Calculated properties

* NbMo, (100)-oriented slab, thickness ≈ 8 Å, Re substituted for the outermost Mo: WC (remark: doubtful) D(E) averaged from about 0.2 eV below to about 0.2 eV above E_F 0.953 states/eV per atom
* C40 TaSi2 (P6222, #180): LDA D(E) averaged from about 0.2 eV below to about 0.2 eV above E_F 0.366 states/eV per atom
* monoclinic SnMoS2Se2 (Pm, #6), freestanding sheet, 1-layer slab: r²SCAN+rVV10 D(E) averaged from about 0.2 eV below to about 0.2 eV above E_F 0.304 states/eV per atom
* (110) tetragonal HfTi2N3 surface (I4/mmm, #139), slab thickness = 6.5 Å: GGA-PBE D(E) averaged from about 0.2 eV below to about 0.2 eV above E_F 0.371 states/eV per atom